DFT results

Within r²SCAN with HSE06 band edges, the O vacancy (V(O)) in double perovskite Ba2DyNbO6 (remark: further charges may be stable; The perfect crystal gains by a distortion that a defect or a carrier set off in another calculation, so it is probably unstable at 0 K, and these numbers are for the undistorted form) is found to have an unpaired electron number in the q = +2 state of 0.00, an unpaired electron number in the q = +1 state of 1 and an unpaired electron number in the q = 0 state of 0.00. A substitutional Ti impurity at the Ta site (Ti(Ta)) in Sr2CoTaO6 [Fm-3m] was studied in r²SCAN with HSE06 band edges (remark: further charges may be stable), where its unpaired electron number in the q = 0 state equals 1 and its unpaired electron number in the q = -1 state equals 0.00. A substitutional vanadium impurity at the Mg site in ordered Mg0.5Cd0.25Zn0.25O [I-42m] was studied in r²SCAN with HSE06 band edges (remark: further charges may be stable), where its unpaired electron number in the q = +3 state equals 0.00, its unpaired electron number in the q = +2 state equals 1 and its unpaired electron number in the q = +1 state equals 2. Within r²SCAN+rVV10 with HSE06 band edges, a substitutional C impurity at the P site (C(P)) in Ba3SnP3 [P21/c] (site 4e at 0.17 0.13 0.43) is found to have an unpaired electron number in the q = +1 state of 0.00, an unpaired electron number in the q = 0 state of 1 and an unpaired electron number in the q = -1 state of 0.00.